Computed values

With PBEsol, we obtain for orthorhombic PdSi(100) surface (11.1 Å thick film) a DOS within ~0.2 eV of EF of 0.364 states/eV per atom.
With revPBE, we obtain for L12 MnNi₃(111) surface (8.2 Å thick film) a total magnetic moment per atom of 1.35 μB per atom.
With r²SCAN, we obtain for SnSi3 (P-6m2) a lattice parameter a of 4.024 angstrom and a c-axis lattice parameter of 13.37 angstrom.
With PBE, we obtain for WMoN2 (P3m1) a DOS within ~0.4 eV of EF of 0.401 states/eV per atom.
With PBEsol, we obtain for Pb substituting for Ag in AgAuF4 (Fmmm) (1 in 4) a ΔE_sub of -2.87 eV.
Calculations on Ga_Si (site 1 of 5) in GeSi₅C₅Sn (P3m1) (site fraction 1/15) with LDA (remark: doubtful: it includes the strain energy of another functional's geometry) yield a ΔE_sub of 0.24 eV.
With PBEsol, we obtain for rocksalt PbSe(110) surface (Fm3̄m) (8.7 Å thick film) a surface energy of 0.37 J/m2.
Calculations on Ti₂CoPtSi₂ (P2₁/m) with MACE-MPA-0 (machine-learned potential) yield an E_f of -0.94 eV/atom.
With PBEsol, we obtain for the (11-20) surface of BaZrS3 (P3m1) (8.9 Å film) a surface energy of 0.22 J/m2.
With PBE, we obtain for the (111) surface of Cu3Ni (Pm-3m) (4.1 Å film) a workfunction of 4.98 eV.
With PBEsol, we obtain for the (110) surface of MnCoPtNi (Pmm2) (4.3 Å film) a workfunction of 5.02 eV.
Calculations on InGa₅N₆ (R3) with PBE yield a calculated widest band gap in the vicinity of the Fermi level of 1.204 eV and a calculated highest occupied to lowest unoccupied eigenvalue gap of 1.204 eV.
Calculations on C_Ge (next to 2 Si and 2 Sn) in SnSi₂Ge₃ (Cm) ((001)-oriented, in-plane biaxial strain of +2.4%, 1 of 15 sites doped) with PBE yield a lattice parameter a of 6.963 angstrom, a unit-cell parameter b of 12.58 angstrom, a c-axis lattice parameter of 4.194 angstrom, an avg. dopant–NN distance (4 neighbors) of 2.156 angstrom and a lattice volume change on a per-atom basis of -2.627 %.
With PBE, we obtain for Ta3Nb3C2N (P3) a DOS within ~0.4 eV of EF of 0.363 states/eV per atom.
With LDA, we obtain for an ultrathin sheet of ε-GaSe (1-layer-thick film) an electron affinity of 4.20 eV. Measurements on GaSe (phase not stated) find an electron affinity of 3.35 eV.
With rev-vdW-DF2, we obtain for Cl substituting for S (site 2 of 3) in WMoS3Te (P3m1) (1 in 12) a lattice parameter a of 3.273 angstrom, an avg. dopant–NN distance (3 neighbors) of 2.539 angstrom and a lattice volume change on a per-atom basis of 0.769 %.